Simulation summary

atomic I on Ru (0001) pre-dosed with MeCp at 1.9 nm⁻², cell cross-section 1.59 nm^2 / rev-vdW-DF2 (remark: this method missed its lab check on clean surfaces) / chemisorption or physisorption energy (negative if bound): -3.67 eV
NO adsorbed on Cl-precovered Ir(111) with 7.8 Cl atoms per nm², cell cross-section 1.03 nm^2 / r²SCAN+rVV10//rev-vdW-DF2 (remark: the same calculation in rev-vdW-DF2 missed its lab check on clean surfaces; the layer rearranges into a higher form than its reference, and a lower one may exist; the search may have missed a lower arrangement of the layer) / chemisorption or physisorption energy (negative if bound): -2.00 eV / ΔE_ads relative to the clean surface (positive = weaker adsorption): 0.26 eV
Rh(EtCp)(cod) adsorbed on Rh(111) precovered with 5.7 CO per nm², 1.57 nm² cell, cod: 1,5-cyclooctadiene / r²SCAN+rVV10//rev-vdW-DF2 (remark: the same calculation in rev-vdW-DF2 missed its lab check on clean surfaces; the slab's lower magnetic state isn't used) / chemisorption or physisorption energy (negative if bound): -3.12 eV / ΔE_ads relative to the clean surface (positive = weaker adsorption): -1.16 eV